DFT results

Task: estimate the HSE06 result for Cd₅ZnS₄Se₂ in Pmm2, orthorhombic.
Answer: formation energy -0.76 eV per atom

Task: estimate the HSE06 result for K2LiAg3V2O8 in P-4.
Answer: theoretical band gap 3.34 eV

Task: estimate the HSE06 result for FePd2Ni5 in I4/mmm.
Answer: magnetic moment 1.02 μB per atom

Task: estimate the PBEsol result for Si incorporated on the Ge sublattice (Si_Ge) in calcium silver germanide (Ca₄Ag₃Ge) in R3̄m, rhombohedral (1-in-4 replacement).
Answer: density of states within about 0.4 eV of the Fermi level 0.436 states/eV per atom

Q: What does MS0 give for a neutral Mn vacancy (V_Mn) in calcium magnesium manganese selenide (CaMg₂MnSe₄) in Fmmm, orthorhombic (32-atom simulation cell, with respect to the elemental phases) (remark: doubtful: it includes the strain energy of another functional's geometry)?
A: The formation energy is 2.05 eV.

Task: estimate the LDA result for a neutral Sb vacancy in Ba2AgSbO6 in I4/m (50-atom cell).
Answer: net spin moment of the cell 3 μB and largest spin moment on one atom 0.482 μB

Task: estimate the r2SCAN+rVV10 result for a neutral P vacancy (V_P) (site 1 of 6) in InAl₃B₂P₆ in P1, triclinic (24-atom simulation cell, with respect to the elemental phases).
Answer: formation energy 3.86 eV

Task: estimate the PBEsol result for a neutral F interstitial in CaCuO2 in P4/mmm (32-atom cell).
Answer: density of states within about 0.4 eV of the Fermi level 0.241 states/eV per atom

Task: estimate the PBEsol result for neutral interstitial O (Oᵢ) in NaNpCO₅ in Pmn2₁, orthorhombic (32-atom host supercell).
Answer: net spin moment of the cell 6 μB and largest spin moment on one atom 1.308 μB

Q: What does r²SCAN give for a neutral Sc-on-Nb antisite defect (Sc_Nb) in Sc-Nb-Zn compound Sc₂NbZn in P4/mmm, tetragonal (32-atom simulation cell, with respect to the elemental phases)?
A: The formation energy is -0.25 eV.

Task: estimate the LDA result for Sn incorporated on the As sublattice (Sn_As) in ordered Sc₅Sb₁.₅As₁.₅ in P6̄2m, hexagonal (1-in-6 replacement).
Answer: density of states within about 0.4 eV of the Fermi level 0.845 states/eV per atom

Q: What does r²SCAN give for Cd₄ZnHgS₄Se₂ in Cm, monoclinic?
A: The volume is 25.5 Å³ per atom.

Q: What does HSE12s give for the (100) surface of MgLa2 in Cmcm (3.8 Å film)?
A: The work function is 2.90 eV.

Task: estimate the HSE12s result for the (100) B19 TiAu martensite surface (t_film = 13.8 Å) (remark: doubtful: the cells may be in different spin or electronic states, so their differences needn't come from the stated change).
Answer: magnetic moment 0.82 μB per atom

Q: What does PBEsol give for the Ru-Ni-Al compound Ru₂NiAl₃ in P4/mmm, tetragonal?
A: The density of states within about 0.2 eV of the Fermi level is 0.588 states/eV per atom.

Task: estimate the r²SCAN result for Sn incorporated on the Si sublattice (Sn_Si) (site 1 of 3) in magnesium silicide (Mg₉Si₅) in P6₃/m, hexagonal (1-in-10 replacement).
Answer: lattice constant a 7.180 Å, lattice constant c 12.42 Å, mean distance from the doped site to its 9 nearest neighbours 2.910 Å and change in volume per atom 2.133 %